Calculated properties

Crystal; Space group; Method; Result
ScNbRh6; Fm-3m; r2SCAN; "imaginary part of the interband dielectric function at 0.5 eV 41; imaginary part of the interband dielectric function at 0.75 eV 38; imaginary part of the interband dielectric function at 1 eV 56; imaginary part of the interband dielectric function at 1.25 eV 44; imaginary part of the interband dielectric function at 1.5 eV 49; imaginary part of the interband dielectric function at 2 eV 38"
Ti₇GaN₂; #225; r2SCAN; "imaginary part of the interband dielectric function at 0.5 eV 48; imaginary part of the interband dielectric function at 0.75 eV 35; imaginary part of the interband dielectric function at 1 eV 35; imaginary part of the interband dielectric function at 1.25 eV 22; imaginary part of the interband dielectric function at 1.5 eV 24; imaginary part of the interband dielectric function at 2 eV 19"
CaMgAgZn; F-43m; r2SCAN; "imaginary part of the interband dielectric function at 0.5 eV 93; imaginary part of the interband dielectric function at 0.75 eV 75; imaginary part of the interband dielectric function at 1 eV 30; imaginary part of the interband dielectric function at 1.25 eV 14; imaginary part of the interband dielectric function at 1.5 eV 8.5; imaginary part of the interband dielectric function at 2 eV 4.5"
Y₅In₂As; #140; r2SCAN; "imaginary part of the interband dielectric function at 3 eV 11; imaginary part of the interband dielectric function at 5 eV 7.5"
Ag₄Au₃In₂; #2; r2SCAN; "imaginary part of the interband dielectric function at 0.5 eV 121; imaginary part of the interband dielectric function at 0.75 eV 65; imaginary part of the interband dielectric function at 1 eV 32; imaginary part of the interband dielectric function at 1.25 eV 19; imaginary part of the interband dielectric function at 1.5 eV 15; imaginary part of the interband dielectric function at 2 eV 13"
Ba₂SrPd₄Bi₃; #115; r²SCAN+rVV10; "imaginary part of the interband dielectric function at 3 eV 9.7; imaginary part of the interband dielectric function at 5 eV 6.8"
Sc2Mg2Au3; R-3m; r2SCAN; "imaginary part of the interband dielectric function at 3 eV 6.9; imaginary part of the interband dielectric function at 5 eV 4.3"
Ti₂InC; #194; r2SCAN; "imaginary part of the interband dielectric function at 0.5 eV 24; imaginary part of the interband dielectric function at 0.75 eV 32; imaginary part of the interband dielectric function at 1 eV 25; imaginary part of the interband dielectric function at 1.25 eV 18; imaginary part of the interband dielectric function at 1.5 eV 21; imaginary part of the interband dielectric function at 2 eV 23"